Calculated properties

a-Sm₀.₉Nb₀.₁O₁.₆/GaN / r²SCAN (remark: a learned potential made the glass) / volumetric mass density of the gate dielectric: 6.790 g/cm³ / ε_inf (insulator): 4.019
a-Y₀.₈Si₀.₂O₁.₆/ML WS₂ / r²SCAN (remark: a learned potential made the glass; this method failed its lab check) / volumetric mass density of the gate dielectric: 4.620 g/cm³ / ε_inf (insulator): 3.504
amorphous Hf0.8Er0.2O1.9 on InP / r²SCAN (remark: a learned potential made the glass; this method failed its lab check) / volumetric mass density of the gate dielectric: 8.963 g/cm³ / ε_inf (insulator): 4.051
a-Hf₀.₉Ti₀.₁O₂/ML WSe₂ / r²SCAN (remark: a learned potential made the glass; this method failed its lab check) / volumetric mass density of the gate dielectric: 8.658 g/cm³ / ε_inf (insulator): 4.245
a-Ga₀.₉Sc₀.₁O₁.₅/4H-SiC / r²SCAN (remark: a learned potential made the glass) / volumetric mass density of the gate dielectric: 4.796 g/cm³ / ε_inf (insulator): 3.409
amorphous Ga2Mg2O5 on 4H-SiC / r²SCAN (remark: a learned potential made the glass) / volumetric mass density of the gate dielectric: 4.073 g/cm³ / ε_inf (insulator): 3.116
amorphous Si0.8Nb0.2O2.1 on Si / r²SCAN (remark: a learned potential made the glass; this method failed its lab check) / volumetric mass density of the gate dielectric: 2.675 g/cm³ / ε_inf (insulator): 2.501
a-MgSrO₂/ML WSe₂ / r²SCAN (remark: a learned potential made the glass; this method failed its lab check) / volumetric mass density of the gate dielectric: 3.736 g/cm³ / ε_inf (insulator): 3.114